Task: estimate the strained cells' stresses (r2SCAN+D3) result for CaAlTeBr₃ (No. 156) (temperature: 300, carriers: holes, doping: 19).
Answer: longitudinal modulus, as AMSET was given it 31 GPa

Q: What does strained cells' stresses (r2SCAN+rVV10) give for Y₂CI₂ (No. 164) (temperature: 300, bands: hse06, carriers: electrons, doping: 19)?
A: The longitudinal modulus, as AMSET was given it is 70 GPa.

Q: What does r2SCAN give for Ge2SbP3 (Pnma) (temperature: 300, carriers: holes, doping: 19)?
A: The longitudinal modulus, as AMSET was given it is 43 GPa.

Task: estimate the strained cells' stresses (r2SCAN) result for CuBe2BS4 (I-42m) (temperature: 300, bands: hse06, carriers: holes, doping: 19).
Answer: longitudinal modulus, as AMSET was given it 202 GPa

Task: estimate the strained cells' stresses (r2SCAN) result for BePdS₂ (No. 131) (temperature: 300, bands: hse06, carriers: holes, doping: 19).
Answer: longitudinal modulus, as AMSET was given it 151 GPa

Q: What does strained cells' stresses (r2SCAN+rVV10) give for Ga₉As₇S₂Cl₂ (No. 44) (temperature: 300, bands: hse06, carriers: electrons, doping: 19)?
A: The longitudinal modulus, as AMSET was given it is 68 GPa.

Task: estimate the strained cells' stresses (r2SCAN) result for KNbN₂ (No. 33).
Answer: longitudinal modulus, as AMSET was given it 97 GPa

Task: estimate the strained cells' stresses (r2SCAN) result for Ba₂MgCdTe₄ (No. 26) (temperature: 300, bands: hse06, carriers: electrons, doping: 19).
Answer: longitudinal modulus, as AMSET was given it 47 GPa